Calculated properties

Q: What does r²SCAN+U give for calcium manganese germanium garnet (I4$_1$/a, tetragonal) (T = 300 K)?
A: The intragrain lattice thermal conductivity along a for a grain size of 100 nm is 2.5 W m-1 K-1, the b-axis κ$_{ph}$ within one 100 nm crystallite is 2.5 W m-1 K-1 and the lattice contribution to the thermal conductivity along c within one grain of size 100 nm is 2.1 W m-1 K-1.

Q: What does DFT-r2SCAN give for EuLi$_2$O$_4$Si (P3$_1$21, trigonal) (T = 300 K)?
A: The intragrain lattice thermal conductivity along a for a grain size of 100 nm is 2.5 W m-1 K-1, the b-axis κ$_{ph}$ within one 100 nm crystallite is 2.5 W m-1 K-1 and the lattice contribution to the thermal conductivity along c within one grain of size 100 nm is 2.3 W m-1 K-1.

Q: What does r²SCAN+U give for Mg2V3O8 (C2/m) (at 300 K)?
A: The intragrain lattice thermal conductivity along a for a grain size of 100 nm is 3.9 W m-1 K-1, the b-axis κ$_{ph}$ within one 100 nm crystallite is 4.8 W m-1 K-1 and the lattice contribution to the thermal conductivity along c within one grain of size 100 nm is 6.0 W m-1 K-1.

Q: What does DFT-r2SCAN give for Ca3Ta2O8 (I41/a) (at 600 K)?
A: The intragrain lattice thermal conductivity along a for a grain size of 100 nm is 1.4 W m-1 K-1, the b-axis κ$_{ph}$ within one 100 nm crystallite is 1.4 W m-1 K-1 and the lattice contribution to the thermal conductivity along c within one grain of size 100 nm is 1.5 W m-1 K-1.

Task: estimate the DFT-r2SCAN result for CaCuMg$_{14}$O$_{16}$ (Pmmm, orthorhombic) (T = 600 K).
Answer: intragrain lattice thermal conductivity along a for a grain size of 100 nm 5.7 W m-1 K-1, b-axis κ$_{ph}$ within one 100 nm crystallite 5.9 W m-1 K-1 and lattice contribution to the thermal conductivity along c within one grain of size 100 nm 4.8 W m-1 K-1

Q: What does DFT-r2SCAN give for strontium orthosilicate (Fddd, orthorhombic) (T = 600 K)?
A: The intragrain lattice thermal conductivity along a for a grain size of 100 nm is 1.9 W m-1 K-1, the b-axis κ$_{ph}$ within one 100 nm crystallite is 2.3 W m-1 K-1 and the lattice contribution to the thermal conductivity along c within one grain of size 100 nm is 2.0 W m-1 K-1.

Task: estimate the DFT-r2SCAN result for scandium niobate (C2/m, monoclinic) (T = 600 K).
Answer: intragrain lattice thermal conductivity along a for a grain size of 100 nm 3.0 W m-1 K-1, b-axis κ$_{ph}$ within one 100 nm crystallite 5.6 W m-1 K-1 and lattice contribution to the thermal conductivity along c within one grain of size 100 nm 2.9 W m-1 K-1

Q: What does DFT-r2SCAN give for ZnMnSeS (R3m) (at 300 K)?
A: The intragrain lattice thermal conductivity along a for a grain size of 100 nm is 7.0 W m-1 K-1, the b-axis κ$_{ph}$ within one 100 nm crystallite is 7.0 W m-1 K-1 and the lattice contribution to the thermal conductivity along c within one grain of size 100 nm is 5.3 W m-1 K-1.

Q: What does r²SCAN+rVV10 give for AsBa$_2$Ca$_2$OSb (I4mm, tetragonal) (T = 600 K)?
A: The intragrain lattice thermal conductivity along a for a grain size of 100 nm is 1.5 W m-1 K-1, the b-axis κ$_{ph}$ within one 100 nm crystallite is 1.5 W m-1 K-1 and the lattice contribution to the thermal conductivity along c within one grain of size 100 nm is 0.52 W m-1 K-1.

Task: estimate the DFT-r2SCAN result for CuF$_5$Sc (C2/c, monoclinic) (T = 300 K).
Answer: intragrain lattice thermal conductivity along a for a grain size of 100 nm 4.5 W m-1 K-1, b-axis κ$_{ph}$ within one 100 nm crystallite 1.9 W m-1 K-1 and lattice contribution to the thermal conductivity along c within one grain of size 100 nm 3.8 W m-1 K-1

Task: estimate the r²SCAN+rVV10 result for Gd2NBr3 (P-1) (at 300 K).
Answer: intragrain lattice thermal conductivity along a for a grain size of 100 nm 0.63 W m-1 K-1, b-axis κ$_{ph}$ within one 100 nm crystallite 0.69 W m-1 K-1 and lattice contribution to the thermal conductivity along c within one grain of size 100 nm 0.93 W m-1 K-1

Q: What does r²SCAN+rVV10 give for BaS$_4$Y$_2$ (Cmcm, orthorhombic) (T = 300 K)?
A: The intragrain lattice thermal conductivity along a for a grain size of 100 nm is 3.4 W m-1 K-1, the b-axis κ$_{ph}$ within one 100 nm crystallite is 1.6 W m-1 K-1 and the lattice contribution to the thermal conductivity along c within one grain of size 100 nm is 1.7 W m-1 K-1.

Task: estimate the DFT-r2SCAN result for CuNaO (I4/mmm, tetragonal) (T = 300 K).
Answer: intragrain lattice thermal conductivity along a for a grain size of 100 nm 3.8 W m-1 K-1, b-axis κ$_{ph}$ within one 100 nm crystallite 3.8 W m-1 K-1 and lattice contribution to the thermal conductivity along c within one grain of size 100 nm 3.6 W m-1 K-1

Task: estimate the DFT-r2SCAN result for Cs$_2$I$_6$O$_{18}$Sn (R$\bar{3}$, rhombohedral) (T = 600 K).
Answer: intragrain lattice thermal conductivity along a for a grain size of 100 nm 0.69 W m-1 K-1, b-axis κ$_{ph}$ within one 100 nm crystallite 0.69 W m-1 K-1 and lattice contribution to the thermal conductivity along c within one grain of size 100 nm 0.76 W m-1 K-1

Task: estimate the r²SCAN+rVV10 result for AgIn$_5$S$_8$ (P$\bar{4}$2m, tetragonal) (T = 600 K).
Answer: intragrain lattice thermal conductivity along a for a grain size of 100 nm 1.1 W m-1 K-1, b-axis κ$_{ph}$ within one 100 nm crystallite 1.1 W m-1 K-1 and lattice contribution to the thermal conductivity along c within one grain of size 100 nm 0.37 W m-1 K-1

Q: What does r²SCAN+rVV10 give for scandium(III) telluride (Fddd, orthorhombic) (T = 600 K)?
A: The intragrain lattice thermal conductivity along a for a grain size of 100 nm is 1.2 W m-1 K-1, the b-axis κ$_{ph}$ within one 100 nm crystallite is 1.3 W m-1 K-1 and the lattice contribution to the thermal conductivity along c within one grain of size 100 nm is 1.2 W m-1 K-1.

Task: estimate the DFT-r2SCAN result for CdMg$_4$S$_5$ (I$\bar{4}$m2, tetragonal) (T = 600 K).
Answer: intragrain lattice thermal conductivity along a for a grain size of 100 nm 5.1 W m-1 K-1, b-axis κ$_{ph}$ within one 100 nm crystallite 5.1 W m-1 K-1 and lattice contribution to the thermal conductivity along c within one grain of size 100 nm 1.2 W m-1 K-1

Task: estimate the r²SCAN+U result for CrMoO$_6$V$_2$ (R3, rhombohedral) (T = 600 K).
Answer: intragrain lattice thermal conductivity along a for a grain size of 100 nm 5.7 W m-1 K-1, b-axis κ$_{ph}$ within one 100 nm crystallite 5.7 W m-1 K-1 and lattice contribution to the thermal conductivity along c within one grain of size 100 nm 6.5 W m-1 K-1

Q: What does DFT-r2SCAN give for InO$_6$PdTa (P4$_2$nm, tetragonal) (T = 600 K)?
A: The intragrain lattice thermal conductivity along a for a grain size of 100 nm is 5.1 W m-1 K-1, the b-axis κ$_{ph}$ within one 100 nm crystallite is 5.1 W m-1 K-1 and the lattice contribution to the thermal conductivity along c within one grain of size 100 nm is 4.5 W m-1 K-1.

Q: What does r²SCAN+rVV10 give for MnRhSe$_2$ (Pmm2, orthorhombic) (T = 300 K) (remark: metallic, and in good metals electrons carry most of the heat; the lattice part leaves out scattering by electrons, so may be too high)?
A: The intragrain lattice thermal conductivity along a for a grain size of 100 nm is 2.6 W m-1 K-1, the b-axis κ$_{ph}$ within one 100 nm crystallite is 2.1 W m-1 K-1 and the lattice contribution to the thermal conductivity along c within one grain of size 100 nm is 0.65 W m-1 K-1.

Q: What does DFT-r2SCAN give for Hf$_2$La$_2$O$_5$Se$_2$ (I4/mmm, tetragonal) (T = 300 K)?
A: The intragrain lattice thermal conductivity along a for a grain size of 100 nm is 6.8 W m-1 K-1, the b-axis κ$_{ph}$ within one 100 nm crystallite is 6.8 W m-1 K-1 and the lattice contribution to the thermal conductivity along c within one grain of size 100 nm is 1.5 W m-1 K-1.

Q: What does DFT-r2SCAN give for MgS$_4$Zn$_3$ (I$\bar{4}$2m, tetragonal) (T = 600 K)?
A: The intragrain lattice thermal conductivity along a for a grain size of 100 nm is 4.0 W m-1 K-1, the b-axis κ$_{ph}$ within one 100 nm crystallite is 4.0 W m-1 K-1 and the lattice contribution to the thermal conductivity along c within one grain of size 100 nm is 3.8 W m-1 K-1.

Task: estimate the r²SCAN+U result for MnO$_7$P$_2$Zn (P2$_1$/c, monoclinic) (T = 600 K).
Answer: intragrain lattice thermal conductivity along a for a grain size of 100 nm 1.9 W m-1 K-1, b-axis κ$_{ph}$ within one 100 nm crystallite 1.7 W m-1 K-1 and lattice contribution to the thermal conductivity along c within one grain of size 100 nm 1.7 W m-1 K-1

Q: What does DFT-r2SCAN give for O$_{12}$Y$_4$Zr$_3$ (P1, triclinic) (T = 300 K)?
A: The intragrain lattice thermal conductivity along a for a grain size of 100 nm is 2.5 W m-1 K-1, the b-axis κ$_{ph}$ within one 100 nm crystallite is 2.2 W m-1 K-1 and the lattice contribution to the thermal conductivity along c within one grain of size 100 nm is 2.3 W m-1 K-1.

Q: What does r²SCAN+rVV10 give for LuSe$_2$Tl (R$\bar{3}$m, rhombohedral) (T = 600 K)?
A: The intragrain lattice thermal conductivity along a for a grain size of 100 nm is 0.70 W m-1 K-1, the b-axis κ$_{ph}$ within one 100 nm crystallite is 0.70 W m-1 K-1 and the lattice contribution to the thermal conductivity along c within one grain of size 100 nm is 0.47 W m-1 K-1.

Task: estimate the DFT-r2SCAN result for copper(II) orthovanadate (P2$_1$/c, monoclinic) (T = 300 K).
Answer: intragrain lattice thermal conductivity along a for a grain size of 100 nm 4.5 W m-1 K-1, b-axis κ$_{ph}$ within one 100 nm crystallite 4.9 W m-1 K-1 and lattice contribution to the thermal conductivity along c within one grain of size 100 nm 2.7 W m-1 K-1

Task: estimate the r²SCAN+U result for CrMoO$_6$Si (P4$_2$nm, tetragonal) (T = 300 K).
Answer: intragrain lattice thermal conductivity along a for a grain size of 100 nm 15 W m-1 K-1, b-axis κ$_{ph}$ within one 100 nm crystallite 15 W m-1 K-1 and lattice contribution to the thermal conductivity along c within one grain of size 100 nm 13 W m-1 K-1

Task: estimate the r²SCAN+U result for cerium(III) phosphate (P6$_2$22, hexagonal) (T = 300 K).
Answer: intragrain lattice thermal conductivity along a for a grain size of 100 nm 2.4 W m-1 K-1, b-axis κ$_{ph}$ within one 100 nm crystallite 2.4 W m-1 K-1 and lattice contribution to the thermal conductivity along c within one grain of size 100 nm 4.0 W m-1 K-1

Task: estimate the DFT-r2SCAN result for LiCaVO4 (Cmcm) (at 300 K).
Answer: intragrain lattice thermal conductivity along a for a grain size of 100 nm 4.5 W m-1 K-1, b-axis κ$_{ph}$ within one 100 nm crystallite 3.4 W m-1 K-1 and lattice contribution to the thermal conductivity along c within one grain of size 100 nm 4.5 W m-1 K-1

Task: estimate the DFT-r2SCAN result for S$_6$ScY$_3$ (P2$_1$/m, monoclinic) (T = 300 K).
Answer: intragrain lattice thermal conductivity along a for a grain size of 100 nm 2.0 W m-1 K-1, b-axis κ$_{ph}$ within one 100 nm crystallite 3.5 W m-1 K-1 and lattice contribution to the thermal conductivity along c within one grain of size 100 nm 1.9 W m-1 K-1

Q: What does DFT-r2SCAN give for AuO$_6$PdTe (C2/c, monoclinic) (T = 300 K)?
A: The intragrain lattice thermal conductivity along a for a grain size of 100 nm is 8.1 W m-1 K-1, the b-axis κ$_{ph}$ within one 100 nm crystallite is 8.0 W m-1 K-1 and the lattice contribution to the thermal conductivity along c within one grain of size 100 nm is 3.5 W m-1 K-1.

Q: What does r²SCAN+rVV10 give for BiScSe$_3$ (P2$_1$/m, monoclinic) (T = 300 K)?
A: The intragrain lattice thermal conductivity along a for a grain size of 100 nm is 0.94 W m-1 K-1, the b-axis κ$_{ph}$ within one 100 nm crystallite is 2.1 W m-1 K-1 and the lattice contribution to the thermal conductivity along c within one grain of size 100 nm is 0.76 W m-1 K-1.